Simulation summary

Task: estimate the RPBE//rev-vdW-DF2 result for the elementary step NH2* + O* → NH* + OH* on Ru(0001) (remark: not checked against measurements).
Answer: reaction energy (each species adsorbed separately) 0.12 eV

Task: estimate the r²SCAN+rVV10//rev-vdW-DF2 result for the reaction SiHF3* → SiHF2* + F* on Mo(111) (remark: not checked against measurements).
Answer: reaction energy (each species adsorbed separately) -1.98 eV

Task: estimate the rev-vdW-DF2 result for the reaction Rh(cod)* → Rh(cyclo[CH2CH2CHCHCH2CHCHCH])* + H* on Rh(111) (cod: 1,5-cyclooctadiene) (remark: this method puts whole depositions too far uphill).
Answer: reaction energy (each species adsorbed separately) 0.12 eV